First-principles data

## ZnSiO3 (R-3c)
a calculation of effective masses (r2SCAN on HSE06's structure, without spin-orbit coupling) results
hole effective mass in the lightest direction: 1.94 m_e
hole effective mass in the heaviest direction: 2.75 m_e
splitting between the top two valence bands at the VBM: 0.00 eV
minimum interband spacing to the next-higher band over near-edge electron states: 1.46 eV
smallest separation ΔE_min to the next band for near-edge hole states: 0.00 eV

## K2TeO3 (P-3)
r2SCAN+rVV10 results
hole effective mass in the lightest direction: 1.54 m_e
hole effective mass in the heaviest direction: 5.04 m_e
hole density-of-states effective mass: 2.93 m_e
splitting between the top two valence bands at the VBM: 0.45 eV
smallest separation ΔE_min to the next band for near-edge hole states: 0.29 eV
absolute VBM offset between spin channels: 0.00 eV